Computed values

compound  symmetry  case  theory  remark  Q<sub>Bader</sub>(Ce), q = +2 [e]
ScAl7N8  Cm  Ce on Sc's site, an ordered alloy  r²SCAN  this charge state isn't settled  2.04